Simulation summary

With PBE, we obtain for the (110) surface of SnPb2S3 in I4/mmm (8.9 Å film) an electron affinity of 3.52 eV.
Calculations on a (001) slab of W-Mo compound W2Mo5 (~10 Å thick ({411} of the parent cubic lattice), outermost Mo replaced by Nb) with r2SCAN yield a N(E) within ~0.2 eV of E_F of 0.755 states/eV per atom.
With PBE, we obtain for zirconium germanate (ZrGeO4) in I-4m2 a formation energy per atom of -2.42 eV/atom.
With RPBE, we obtain for a (10-10)-oriented D019 MoCo3 surface (slab thickness = 8.8 Å) a N(E) within ~0.2 eV of E_F of 0.914 states/eV per atom, a spin polarization P close to the Fermi level of -42.54 % and a largest atomic spin magnetic moment of 1.517 Bohr magnetons.
With PBEsol, we obtain for neutral antisite Co on the Si sublattice in LaCoSi (lanthanum cobalt silicide) in P4/nmm (24 atoms per supercell) a N(E) within ~0.4 eV of E_F of 0.850 states/eV per atom.
With MEAM (force field), we obtain for a (11-20) slab of Ni-Pt compound NiPt in P-6m2 (slab thickness = 8.2 Å) a surface formation energy of 2.03 J m⁻².
Calculations on the (100) surface of Ga3As2P in I-4m2 (6.0 Å film) with PBE yield a VBM depth below vacuum of 5.09 eV.
Calculations on the Li-Ca-Ag compound Li2CaAg3 in P-3m1 with LDA (remark: doubtful: the cell and its end members may not have kept one structure) yield an energy relative to the composition-weighted average of LiAg and CaAg in their Pm-3m forms of 42.06 meV per atom.